DFT results

[DFT (r2SCAN)] BaLa4ON4 (Imm2): enthalpy of formation = -1.75 eV atom⁻¹